DFT results

| compound | space group | functional | calculated band gap Eg [eV] |
|---|---|---|---|
| Sc3Li4 | I4/mmm | HSE03 | 0.00 |